MS0 run on trigonal In3NAs2 [P3m1, #156], +2% biaxial strain in the (10-10) plane finished: density of states within about 0.2 eV of the Fermi level = 0.116 states/eV per atom, energy relative to the unstrained cell = 5.120 meV/atom, mean in-plane stress, positive in tension = 2.061 GPa
WC run on trigonal Zn3PbSSe3 [P3m1, #156] (remark: doubtful: it includes the strain energy of another functional's geometry) finished: energy of formation = -0.55 eV/atom
r2SCAN run on fluorite cadmium difluoride [Fm-3m, #225], -0.75% uniaxial strain along [111] finished: computed band gap = 3.72 eV; vs observed: unstrained CdF2 (cubic fluorite, Fm-3m): band gap = 8.0 eV
vdW-DF-cx run on cubic AlPtNiTi [F-43m, #216], at 8 GPa finished: volume = 13.4 Å³/atom
HSE06 run on orthorhombic AlB2P2As [Imm2, #44], at 5 GPa finished: computed band gap = 0.85 eV
PBEsol run on monoclinic TaAsS [P2_1/c, #14] finished: elastic Debye temperature = 248.0 K
MACE-MPA-0 (machine-learned potential) run on CsNa2H3 [Immm] finished: bulk modulus = 21 GPa
PBEsol run on tetragonal GaCd2LiSe4 [I-4, #82] finished: bulk modulus = 45 GPa
r2SCAN run on orthorhombic V2Ti2CN3 [Cmmm, #65] finished: density of states within about 0.2 eV of the Fermi level = 0.503 states/eV per atom
r2SCAN run on orthorhombic NbB4 [Immm, #71] finished: energy of formation = -0.09 eV/atom
HSEsol run on trigonal In2CuAgNi2 [P3m1, #156], -2% biaxial strain in the (11-20) plane finished: density of states within about 0.2 eV of the Fermi level = 0.320 states/eV per atom, mean in-plane stress, positive in tension = -4.425 GPa
r2SCAN+rVV10 run on cubic Co4NiNb [F-43m, #216], on the lattice of NbIrCo4 finished: density of states within about 0.2 eV of the Fermi level = 1.128 states/eV per atom, spin polarisation near the Fermi level = -58.12 %, largest spin moment on one atom = 1.821 μB
r2SCAN run on trigonal AgYTe2 [P-3m1, #164] finished: density = 6.489 g/cm³, mean distance to the nearest neighbour = 3.058 Å, lattice constant a = 4.357 Å, lattice constant c = 7.036 Å, mean distance from the Te site to its 6 nearest neighbours = 3.070 Å; vs observed: AgYTe2 (trigonal, CuScS2 type, P3m1): density = 6.6 g/cm³ (X-ray)
GW (G₀W₀@PBEsol) run on MgCN2 [R-3m], -2% biaxial strain in the (0001) plane finished: computed smallest direct gap = 6.751 eV
HSE06 run on monoclinic CdBr3 [C2, #5] finished: volume = 41.3 Å³/atom
r2SCAN run on rhombohedral Al4Cu [R-3m, #166] finished: phonon-limited resistivity at 300 K = 5.1 μΩ cm